We ran rev-vdW-DF2//r2SCAN+rVV10 on the reaction Pd(PEt3)* + 2 Cl* → Pd vacancy + PdCl2(PEt3)(g) at a top Pd atom (originally bonded to 4 Cl) on (110)-oriented α-PdCl2 (periodic surface cell, 1.55 nm² in area) (remark: not checked against measurements) and found that its energy change on desorption of the etch product is 2.95 eV.
We ran r2SCAN+rVV10 on the etch step (*C)3Si• + CF4(g) → (*C)3SiF + CF3(g) (the dangling bond taking F from CF4) on (0001)-oriented 4H-SiC in which every outermost silicon atom carries one hydrogen atom (simulation box with 0.98 nm² in-plane area) (remark: on the hexagonally stacked one of this polytype's two terraces; charges from the smooth valence density) and found that its Bader charge on the reacting Si in the TS is 2.44 e, its Bader charge on the reacting C in the TS is 2.30 e and its Bader charge on the reacting F in the TS is -0.64 e.
We ran r²SCAN on an As dangling-bond defect (Ga2In back-bonded) in the near-interface region of the Al2O3/In0.5Ga0.5As(110) stack (1.1 Å into the In0.5Ga0.5As from interface 2, the lower (110) face of In0.5Ga0.5As against Al2O3, total charge -1, reaction: As-H + H in a bond of the channel → bare As + H2) (remark: one path at one site in one model; the reactants have a lower arrangement; not checked against measurements) and found that its forward reaction barrier is 0.46 eV.
When an O atom (bonded to 3 Ga; 3.70 Å from the defect) at interstitial H (charge +1; as a hydroxyl; nearest metals Ga at 2.5 Å, Ga at 2.7 Å, Ga at 2.7 Å, In at 2.7 Å and Ga at 3.3 Å) in amorphous In-Ga oxide (In:Ga = 1:2) is calculated with r²SCAN (remark: not checked against measurements; a learned potential made the glass; without the cell's charged background, about 0.2 eV higher per unit of positive charge; with the core hole its sign may differ), the initial-state O 1s binding energy relative to the average for oxygen in the defect-free film is 0.00 eV and the O 1s binding energy shift without final-state effects, relative to the same atom in the absence of the defect is 0.28 eV.
When Pt on Al's site in YAl3N4 in Cm (an ordered alloy, on the 2a site with 4 N neighbours at a mean 1.95 Å) is calculated with r²SCAN, the Bader charge on Pt for defect charge state q = +3 is 0.49 e, the Bader charge on Pt for defect charge state q = +2 is 0.27 e, the Bader charge on Pt for defect charge state q = 0 is 0.52 e, the Bader charge on Pt for defect charge state q = -1 is 0.19 e, the Bader charge on Pt for defect charge state q = -2 is -0.16 e and the Bader charge on Pt for defect charge state q = -3 is -0.66 e.
We ran r2SCAN on HSE06 geometries on Ga-site Cd next to Ga-site Cd (CdGa–CdGa) in cubic GaP (charge -1, spin 1/2, about C2v symmetry, nucleus: Ga with 4 P at 2.33 to 2.37 Å, 4.48 Å from the atom with the most spin, mean of 4 alike) (remark: the isotropic part lacks core polarization; in a test radical the isotropic part was over 25% off the all-electron value) and found that its A_iso(⁶⁹Ga) is -19.1 MHz and its axial hyperfine coupling constant b of ⁶⁹Ga (with A∥ = a + 2b) is -0.70 MHz.
We ran optB88-vdW//rev-vdW-DF2 on the reaction Ir(hfac)(CO)2* → Ir(CO)2* + hfac* on Ir(111) precovered with 5.6 CO per nm² (1.61 nm² cell, hfac: hexafluoroacetylacetonate) (remark: the same calculation in rev-vdW-DF2 missed its lab check on clean surfaces' barriers; DFT didn't follow the whole path; the clean surface's value is doubtful) and found that its ΔETS relative to the clean surface (gas-phase reference for both) is 1.04 eV.
We ran r2SCAN+rVV10 on the etch step (*Ge)(*GeH)2Ge• + SF4(g) → (*Ge)(*GeH)2GeF + SF3(g) (the dangling bond taking F from SF4) on Ge(110) surface with each topmost Ge atom bonded to one H atom (simulation box with 1.36 nm² in-plane area) (remark: not checked against measurements; a structure isn't fully relaxed) and found that its energy of the separated products relative to the separated reactants is -0.80 eV and its desorption energy of the gas-phase product is 0.31 eV.